First-principles data

formula & symmetry & system & theory & remark & result \\
\hline
Ba8 Bi5 Te1 & I$\bar{4}$ & - & r²SCAN+SOC & - & average DOS within approximately ±0.4 eV of the Fermi level 0.494 states/eV per atom \\
ordered W$_{0.4}$Mo$_{0.6}$ (110) & I4/mmm & t$_{film}$ = 6.7 Å & r²SCAN+SOC & - & average DOS within approximately ±0.2 eV of the Fermi level 0.866 states/eV per atom \\
Pt1 Zn3 & Pm$\bar{3}$m & Cu dopant on a Pt site, site fraction 1/8 & r²SCAN+rVV10 & doubtful & ΔE$_{sub}$ 1.44 eV \\
F4 H5 In1 N1 O1 & P$\bar{1}$ & neutral F vacancy (site 3 of 4), 24-atom cell, μ$_{i}$ = μ$_{i}$(pure element) & SevenNet-0 (machine-learned potential) & - & energy of formation 3.39 eV \\
HfAl3 & Fmmm & - & BEEF-vdW & doubtful & optical constant k at λ = 589 nm 2.972 \\
YWN3 & Pmc21 & (010) surface, 17.7 Å film & PBEsol & - & CBM depth below vacuum 3.66 eV \\
CaSnO3 & R-3 & Se substituting for Sn, 1 in 6 & r2SCAN & - & lattice parameter a 5.516 Å; unit-cell parameter c 15.30 Å; average distance from the dopant site to its 6 nearest neighbors 2.130 Å; relative change in mean atomic volume 0.593 % \\
silicon dioxide (SiO$_{2}$) & Ibam & Cd dopant on a Si site (site 2 of 2), 8.33% Cd doping & LDA & - & total magnetic moment per cell 2 μB; maximum atom-resolved spin moment 0.336 μB \\